First-principles data

formula	case	method	remark	lowest Hirshfeld ligand spin population ρs(CO)	highest Hirshfeld spin density on any one CO ligand
gaseous Mo(PhEt)(CO)3⁻	doublet, anion of: tricarbonyl(ethylbenzene)molybdenum	ωB97X-D3(BJ)	-	0.01	0.03
gaseous Rh(SiH3)(CO)4⁺	doublet, cation of: tetracarbonyl(silyl)rhodium	ωB97X-D3(BJ)	-	0.03	0.09
gaseous FeH(CO)3	name: tricarbonylhydridoiron	ωB97X-D3(BJ)	-	-0.05	-0.03
gaseous FeCl2(CO)3	name: tricarbonyldichloroiron	ωB97X-D3(BJ)	a ground state's spin is unsure	0.03	0.04
gaseous Rh(SiH3)(CO)4⁻	doublet, anion of: tetracarbonyl(silyl)rhodium	ωB97X-D3(BJ)	-	0.05	0.50
gaseous Co(SiCl3)(CO)4⁻	doublet, anion of: tetracarbonyl(trichlorosilyl)cobalt	ωB97X-D3(BJ)	-	0.00	0.34
gaseous FeCl(CO)3	name: tricarbonylchloroiron	ωB97X-D3(BJ)	a ground state's spin is unsure	-0.07	-0.02
gaseous MnBr(CO)5⁻	doublet, anion of: bromopentacarbonylmanganese	ωB97X-D3(BJ)	-	0.00	0.06